Computed values

## CH₃I adsorbed on the Mo (110) facet
r²SCAN+rVV10//rev-vdW-DF2 results
remark: the same calculation in rev-vdW-DF2 missed its lab check
Ead (negative = bound): -1.42 eV
formation energy w.r.t. CH₄(g) + HI(g) + H₂(g): -0.69 eV

## gaseous Mo(CO)5(PMe3), name: pentacarbonyl(trimethylphosphine)molybdenum
ωB97M-V//ωB97X-D3(BJ) results
remark: not checked against measurements; far from the other functionals
adiabatic ionization energy: 7.12 eV

## Zr-doped Cu Σ5 (210)[001] symmetric tilt grain boundary (fcc), one solute atom per 0.86 nm²
DFT-PBEsol results
remark: only its sign in r2SCAN was checked against measurements
Δ(2γ_int) per solute atom in the Rice-Wang model, solute at its most stable site on either fracture surface (negative = embrittling): 0.67 eV

## aminated m-HfO₂(001) surface with 3.8 bridging NH₂ and 3.8 bridging OH groups per nm², following uptake of 3.8 HCl molecules per nm², 1.05 nm² cell
HSE06//r²SCAN+rVV10 results
remark: a rebuilt layer, which a real surface needn't reach; the starting surface has a lower form
change in the vacuum level from the unmodified surface, with potentials aligned deep in the slab: -0.04 eV

## gaseous GaMe(iPr)⁺, singlet, cation of: isopropyl(methyl)gallium
ωB97X-D3(BJ) results
Hirshfeld charge of the gallium atom: 0.82 e
net Hirshfeld charge on the Me ligand: 0.05 e
total Hirshfeld charge of the CH(CH₃)₂ moiety: 0.13 e

## intrinsic fault in the (111) stacking of a random fcc Cu₀.₅Pd₀.₅ alloy, without segregation
RPBE on r²SCAN geometries results
remark: the same calculation in r2SCAN missed its lab check
fault energy per unit area: 66.3 mJ/m²

## a-InGaZnO (In:Ga:Zn = 4:2:3), O atom (bonded to 2 In and 1 Ga; 3.09 Å from the defect) at an O vacancy holding one H (charge -1; as H on metal; the missing O was bonded to 2 In and 1 Ga; nearest metals In at 1.9 Å, In at 2.1 Å, Ga at 2.9 Å, In at 3.1 Å and Ga at 3.2 Å)
HSE06 on r²SCAN geometries results
remark: such values missed their lab check; a learned potential made the glass; it may ionize in a larger cell; metals trap two of the electrons, and in HSE06 such forms are almost never as stable as charge +1; includes a lasting rearrangement of the glass
¹⁷O quadrupolar coupling constant C_Q: 5.47 MHz

## ordered Hf₀.₅Zr₀.₅O₂ (space group Pc, #7), nitrogen at an interstitial site (Nᵢ), polar orthorhombic phase, Hf and Zr in alternate (001) planes, charge +2, spin 1/2, about C1 symmetry, nucleus: O with 2 Zr at 2.06 to 2.18 Å and 1 Hf at 2.09 Å, 2.49 Å from the atom with the most spin
DD-PBE0 on HSE06 geometries results
Fermi contact hyperfine coupling a_iso of ¹⁷O: -5.92 MHz
b(¹⁷O) in A∥ = a + 2b: -3.31 MHz
¹⁷O quadrupole coupling constant: 1.91 MHz
net spin within the atom's Voronoi cell: 0.018 electrons

## gas-phase reaction CH3C(CH3)2CH3 → CH3C(CH3)CH3 + CH3
a collision-limit estimate on ωB97M-V//PBE0-D3(BJ) with Lindemann falloff results
remark: not checked against measurements
decadic logarithm of the maximum rate coefficient in s⁻¹ at 300 °C in 100 Pa of N₂: -12.6

## a-InGaZnO (In:Ga:Zn = 1:3:6), O atom (bonded to 1 In, 1 Ga and 2 Zn; 3.71 Å from the defect) at interstitial H (charge +1; as a hydroxyl; nearest metals Zn at 2.4 Å, Zn at 2.5 Å, Zn at 2.7 Å, Ga at 2.9 Å and In at 2.9 Å)
HSE06 on r²SCAN geometries results
remark: such values missed their lab check; a learned potential made the glass
¹⁷O quadrupolar coupling constant C_Q: 2.71 MHz

## gaseous tris(cyclopentadienyl)yttrium (YCp3), Y atom (bonded to 15 C), isolated molecule
r²SCAN+rVV10 results
smallest bonded Y–C distance: 2.66 angstrom
max. Y-C bond distance: 2.72 angstrom

## alpha-MoTe₂, boron at an interstitial site (Bᵢ)
r²SCAN+rVV10 results
remark: the spin is unsure; a lower state may be missing
N_unpaired (q = +1): 0.0
N_unpaired (q = 0): 1
N_unpaired (q = -1): 0.0
local magnetic moment on the B atom in charge state 0, within its PAW sphere: 0.03 μB

## monoclinic ZrO2 (space group P21/c), Li on Zr's site, net spin 1 μB at charge 0 and 0 μB at charge -1
HISS + one-dimensional multiphonon theory with HSE06 coupling results
remark: such values missed their lab check badly, and real capture can be far faster
direct MPE electron capture cross section at 300 K (initial charge 0): 4.8e-24 cm²

## oxygen vacancy near the a-SiO₂/a-InGaZnO₄ interface (model 2), 5.7 Å into the amorphous SiO2 from interface 2, at a site bonded to 2 Si, Fermi level at the VBM of amorphous InGaZnO4, against O2 molecules
HISS results
remark: one site in one model; not converged with the cell's size; not checked against measurements
ΔHf (q = +1): 3.35 eV

## Ir(111)-(2×2) with 0.25 ML of O in fcc sites, surface Ir atom (bonded to 9 Ir, and to N of the adsorbate; 1.2 Å below the adsorbate-free surface's top heavy atom) beside adsorbed atomic N, coverage 0.98 per nm²
r²SCAN ΔSCF on r²SCAN+rVV10 geometries results
Ir 4f7/2 BE (vs. EF, one-point calibration to experiment): 60.57 eV
Ir 4f7/2 core-level shift with respect to the substrate line: -0.24 eV
initial-state contribution to the Ir 4f7/2 core-level shift relative to the substrate peak: -0.33 eV
final-state relaxation term in BE(Ir 4f7/2) − BE(substrate Ir 4f7/2): 0.09 eV

## amorphous In-Ga-Zn oxide (In:Ga:Zn = 4:1:1), In atom (neighbours O at 2.13, 2.17, 2.18, 2.23, 2.24 and 2.30 Å; nearest metal In at 3.17 Å), defect-free, quenched sample 2
DFT-r2SCAN results
remark: not checked against measurements; a learned potential made the glass
In 1s XPS binding energy shift (initial-state approximation) referenced to the mean of all In sites in the defect-free film: 0.05 eV

## the reaction SiH2CH3* → CH3* + SiH2* on Si-terminated TiSi(210) (axes b < c < a)
RPBE//rev-vdW-DF2 results
ETS − EIS, with the adsorbed reactant as initial state: 1.45 eV

## AlN(0001) surface with 75% of the surface Al sites terminated by OH and 25% by H₂O, band of the O-H stretch of hydrogen-bonded OH2 bonded to Al (the highest in wavenumber of 6 such; one mode per cell), 1.0 nm² cell
rev-vdW-DF2 results
remark: not checked against measurements; the slab has an unscreened polarization field
integrated IR absorption intensity per cell, polarised along the surface normal: 3.4 km/mol

## Cd on Sn's site in free-standing monolayer 1T-SnS2
r²SCAN+rVV10 results
remark: the same atoms are lower as another defect; such values missed their lab check
trap level Et − Ev (+2/+1): -0.62 eV
trap depth Ec − Et (+2/+1): 2.57 eV
defect level ε(+2/+1) with respect to the vacuum level: -7.73 eV

## a-InGaZnO (In:Ga:Zn = 5:1:3), In atom (with a share of the trapped electrons; neighbours O at 2.08, 2.22, 2.28 and 2.59 Å; nearest metal In at 2.84 Å; 2.0 Å from the defect) at an O vacancy (charge 0; the missing O was bonded to 3 In and 1 Ga; nearest metals In at 2.0 Å, In at 2.1 Å, In at 2.3 Å, Ga at 2.6 Å and In at 3.5 Å)
HSE06 ΔSCF on r²SCAN geometries results
remark: not checked against measurements; a learned potential made the glass; it may ionize in a larger cell
In 3d core-level binding energy shift relative to the In average in the defect-free film: -0.47 eV

## gas-phase dipolar dissociation e⁻ + BrF → Br⁺ + F⁻ + e⁻
ωB97M-V//ωB97X-D3(BJ) results
remark: not checked against measurements
minimum energy thermochemically required for the reaction at 0 K: 10.86 eV

## InGaZnO₄ (space group P2/m, #10), oxygen–zinc divacancy (Vac_O–Vac_Zn), with its cations ordered, on the O site with 2 Ga + 2 Zn neighbours at a mean 1.99 Å, net spin 1 μB at charge +1 and 0 μB at charge 0
DFT-r2SCAN results
remark: one charge is never the lowest (negative U); from an extrapolated curve; such barriers missed their lab check, and real ones can be far lower
Marcus barrier for electron capture in charge state +1: 1.22 eV
classical barrier for hole capture at charge state 0 (configuration-coordinate diagram): 0.09 eV
hole capture barrier from Marcus theory (initial charge state 0): 0.10 eV

## vacant O site with hydrogen introduced, located close to where amorphous Al₂O₃ meets the (001) face of bixbyite In₂O₃, 4.7 Å into the bixbyite In2O3 from interface 1
DFT-HSE06 results
remark: one site in one model; not checked against measurements
E_bind of H (isolated-atom reference, positive = stable against loss of the atom), same charge +1 with and without the atom: 2.88 eV
H binding energy relative to the gas-phase atom (positive when bound, electron chemical potential at the CBM of bixbyite In₂O₃): 2.88 eV

## vacant O site near the amorphous HfO₂/monolayer WS₂ interface, 3.2 Å into the amorphous HfO2 from interface 1, at a site bonded to 3 Hf
HSE06+D3(BJ) results
remark: one site in one model; this method missed its lab check
isotropic 177Hf hyperfine parameter at the most spin-polarized atom in charge state +1: 266.1 MHz

## monoclinic Ga₂O₃, carbon-for-oxygen substitution (C_O), on the O site with 3 Ga neighbours at a mean 1.91 Å, net spin 0 μB at charge +2 and 1 μB at charge +1, in a metastable form at charge +1
HISS results
remark: one charge is never the lowest (negative U); such values missed their lab check
vertical photoluminescence energy for electron capture at charge +2: 0.53 eV
vertical absorption energy for exciting an electron from the defect at charge +1 to the conduction band: 3.42 eV

## neutral K atom interacting with a neutral Pt atom in vacuum, lowest electronic state found, spin-unrestricted
scalar-relativistic r²SCAN results
Nα − Nβ at R = 1.3 Å: 1
Nα − Nβ at R = 1.4 Å: 1
Nα − Nβ at R = 1.5 Å: 1
Nα − Nβ at R = 1.6 Å: 1
Nα − Nβ at R = 1.8 Å: 1
Nα − Nβ at R = 2 Å: 1

## alpha-quartz SiO₂ (space group P3₂21, #154), iridium-for-silicon substitution (Ir_Si), charge -3, spin 1, about C1 symmetry, nucleus: O with 1 Si at 1.69 Å and 1 Ir at 1.91 Å, part of the defect, 1.91 Å from the atom with the most spin
r²SCAN on HSE06 geometries results
remark: the ground state is unsure
net spin within the atom's Voronoi cell: 0.214 electrons

## CHOH* → CH* + OH* on Si-terminated RhSi(011) (MnP type, lattice parameters b < a < c)
rev-vdW-DF2 results
remark: not checked against measurements
energy of reaction with all species adsorbed separately: -0.78 eV

## formation of the Au(NH₃)⁺/Cl⁻ ion pair in electron collisions with free AuCl(NH₃) molecules
CCSD(T)//ωB97X-D3(BJ) results
remark: not checked against measurements
minimum energy thermochemically required for the reaction at 0 K: 7.63 eV

## Si, platinum–sodium complex (Pt_Si–Naᵢ), net spin 1 μB at charge 0 and 0 μB at charge -1
HISS results
remark: the spin is unsure; such barriers missed their lab check, and real ones can be far lower
height of the crossing point above the initial-state minimum in the configuration coordinate diagram, electron capture at q = 0: 0.09 eV
Marcus barrier for electron capture in charge state 0: 0.06 eV
hole capture barrier from Marcus theory (initial charge state -1): 1.39 eV

## W(110) with 0.9 Cl per nm² on its terrace, etch step *W + *Cl → WCl(g) (the W is an adatom, and takes Cl from the terrace), 1.13 nm² cell
transition-state theory on RPBE//r²SCAN+rVV10 results
remark: not checked against measurements; a higher saddle may lie on the way; the products lie above the transition state
lg(k/s⁻¹) for passage over the barrier at 25 °C: 5.0
lg(k/s⁻¹) for passage over the barrier at 250 °C: 8.5
lg(k/s⁻¹) for passage over the barrier at 600 °C: 10.4

## NiPd₂Te₂ (space group Ibam, #72), r2SCAN structure, axes c < a < b
r²SCAN+SOC results
mean Fermi velocity vF: 4.32 ×10⁵ m/s